compound; space group; functional; formation enthalpy [eV/atom]
GeNi₃S; Pmc2₁, #26; r2SCAN; -0.32
NbTaW₄; P3̄m1, #164; r2SCAN; -0.07
LaMgGa2Al; I-4m2; r2SCAN; -0.55
CuIrS₄Si; Imma, #74; r2SCAN; -0.65
Br₃Ca₂Cl₄Cs₃; Immm, #71; r2SCAN+rVV10; -2.44
AlIr₂SrTi; I4̄m2, #119; r2SCAN; -0.78
MgCu2Zn2; R-3m; r2SCAN; -0.10
FePd9Sn2; P4/mmm; r2SCAN; -0.37
BiIn₇; Fm3̄m, #225; r2SCAN; 0.03
BHfNbSn; P3̄m1, #164; r2SCAN; -0.55
NiP2O7; P-1; r2SCAN+U; -1.82
LiCaPdF6; P42nm; r2SCAN; -2.73
Al₂In₃La₃; Cmcm, #63; r2SCAN; -0.60
MnNi₉Zr₂; P4/mmm, #123; r2SCAN; -0.32
AlLa; Cmcm, #63; r2SCAN; -0.47
F₉K₃Li₂Rh; P3̄m1, #164; r2SCAN; -2.69
In₃Ti₃Zr₂; Immm, #71; r2SCAN; -0.26
NbTa₂V; P4/mmm, #123; r2SCAN; 0.01
Ca₂LiPt₄Si₃; P4̄m2, #115; r2SCAN; -1.01
K2Zn3RuF12; R-3m; r2SCAN; -2.52
Ag₅Ca₃Ga₆; Immm, #71; r2SCAN; -0.30
Rb3PaF8; I4/mmm; r2SCAN; -3.64
NaPd₆Si₄; P6̄m2, #187; r2SCAN; -0.60
IrO₃Sr; C2/c, #15; r2SCAN; -1.77
As₂Te₅; C2/m, #12; r2SCAN+rVV10; 0.04
AuMg₂Pd₄Sb; R3̄m, #166; r2SCAN; -0.57
C₁₂H₃₃F₁₂N₆NaO₁₂Si₂; P1̄, #2; r2SCAN+rVV10; -1.18
Ge₂La₂Ni; C2/m, #12; r2SCAN; -0.83
GaSc₂Zr; P4/mmm, #123; r2SCAN; -0.32
K₃RbTe₆Th₂; C2/m, #12; r2SCAN+rVV10; -1.43
Br₆CaCl₂Sr₃; C2/m, #12; r2SCAN+rVV10; -2.46
NaCeSe4; P4/nbm; r2SCAN+rVV10; -1.29